Computed values

r²SCAN gives Mo1 N8 Ti7 (P6_3/mmc) a bulk modulus of 302 GPa.
r2SCAN+rVV10 predicts that Sr6TiSi5O18 (C2) has a bulk modulus of 80 GPa.
r2SCAN+rVV10 gives Sn7Ge24TcTe32 (R3m) a bulk modulus of 36 GPa.
r²SCAN predicts that Ag4Hg4V3O12(PO4) (C2) has a bulk modulus of 61 GPa.
PBEsol predicts that Al2 Mg1 O24 Si10 (P1) has a bulk modulus of 17 GPa.
r²SCAN predicts that In2 Li1 Na2 S6 Y1 (C2/m) has a bulk modulus of 51 GPa.
r²SCAN gives B1 Be1 C1 N3 (C222_1) a bulk modulus of 352 GPa.
r2SCAN+rVV10 gives Ac2 As1 P1 (R-3m) a bulk modulus of 69 GPa.
r2SCAN+rVV10 predicts that Cl2 N1 Ta1 (C2/m) has a bulk modulus of 16 GPa.
r²SCAN gives ScPd5Ga2 (I4/mmm) a bulk modulus of 161 GPa.
PBEsol gives Os1 Sb2 Se1 (P2_1/c) a bulk modulus of 107 GPa.
r²SCAN predicts that Al2 Ca1 Te4 (I422) has a bulk modulus of 29 GPa.
r²SCAN predicts that sodium dimolybdate (C2/m) has a bulk modulus of 30 GPa.
r²SCAN gives Na1 Te2 (I4/mcm) a bulk modulus of 27 GPa.
r²SCAN predicts that Ag1 Cu4 I5 (I-4) has a bulk modulus of 40 GPa.
r²SCAN predicts that Ba1 Bi1 Pt1 (P-6m2) has a bulk modulus of 54 GPa.
r2SCAN+rVV10 gives hafnium oxysulfide (P4/nmm) a bulk modulus of 192 GPa.
r²SCAN predicts that Co3 Fe1 Ge4 (R3) has a bulk modulus of 166 GPa.
PBEsol gives Al1 Be3 Cu1 O5 (R3m) a bulk modulus of 203 GPa.
r²SCAN predicts that Al1 Er1 Zn1 (P6_3mc) has a bulk modulus of 80 GPa.
PBEsol gives Ac2 Ba6 Cu3 N6 O6 Sr4 (Immm) a bulk modulus of 76 GPa.
r²SCAN gives CaAl3 (P21/m) (no spin) a bulk modulus of 56 GPa.
r²SCAN gives LaAg5In (Pnma) a bulk modulus of 84 GPa.
r²SCAN gives Al34 H6 N36 (Cm) a bulk modulus of 187 GPa.
r²SCAN predicts that As2 Ni1 Ta1 (P6_3/mmc) has a bulk modulus of 163 GPa.
r2SCAN+rVV10 gives Cs1 O4 Rb1 Sc2 (P-6m2) a bulk modulus of 108 GPa.
r²SCAN predicts that Hf1 Lu1 Ru3 Ti1 (P3m1) has a bulk modulus of 187 GPa.
r²SCAN gives B1 Ca3 N3 (P4/mmm) a bulk modulus of 88 GPa.
r2SCAN+rVV10 gives Al1 Mg1 Sb1 Se1 (Pca2_1) a bulk modulus of 52 GPa.
r²SCAN gives Co2 N7 Rb4 W2 (P-1) a bulk modulus of 41 GPa.
r²SCAN gives Ga1 K3 O8 V2 (C2) a bulk modulus of 32 GPa.
r²SCAN predicts that Au5 Hf12 Os9 (Cmmm) has a bulk modulus of 212 GPa.